Calculated properties

When an O atom (bonded to 2 In, 1 Ga and 1 Zn at 1.88 to 2.51 Å) in amorphous InGaZnO4 (cooled at 3 K/ps) (defect-free, quenched sample 5) is calculated with HSE06 on r²SCAN geometries (remark: such values missed their lab check; a learned potential made the glass), the ¹⁷O QCC (C_Q) is -2.29 MHz.